DFT results

Compound; Symmetry; Case; Method; Result
triclinic Sr16Mn8O29; P1, triclinic; point defect V_{Mn}^×, Mn-rich; r2SCAN+U; energy of formation 5.55 eV
akimotoite (magnesium metasilicate); -; point defect Se_{i}; r2SCAN meta-GGA; "binding energy for single-Se insertion -8.69 eV; volume occupied by a single inserted Se atom 33.0 Å³; ΔM_tot of the cell on adding one Se atom 0.00 μ_B"